Simulation summary

1. Ca₂InSn (P4/mmm, #123): DFT (r2SCAN) resistivity times mean free path along worst axis 24.4 ×10⁻¹⁶ Ω m²
2. Y₂ScZn (Imm2, #44): DFT (r2SCAN) resistivity times mean free path along worst axis 38.0 ×10⁻¹⁶ Ω m²
3. NbRu₂Cu (P4/mmm, #123): DFT (r2SCAN) resistivity times mean free path along worst axis 11.9 ×10⁻¹⁶ Ω m², spin polarisation of current -19 %
4. NiIr₃ (Cmmm, #65): DFT (r2SCAN) resistivity times mean free path along worst axis 5.87 ×10⁻¹⁶ Ω m², spin polarisation of current 0.0 %
5. Ta2RhPd (I4/mmm): DFT (r2SCAN) resistivity times mean free path along worst axis 7.56 ×10⁻¹⁶ Ω m²
6. Ba₂ReO₃N (Cmcm, #63): DFT (r2SCAN) resistivity times mean free path along worst axis 182 ×10⁻¹⁶ Ω m², spin polarisation of current -21 %
7. D019 YMg₃ (P6₃/mmc, #194): DFT (r2SCAN) resistivity times mean free path along worst axis 16.3 ×10⁻¹⁶ Ω m²
8. Sc3BiPO (P21/m): DFT (r2SCAN) resistivity times mean free path along worst axis 62.1 ×10⁻¹⁶ Ω m²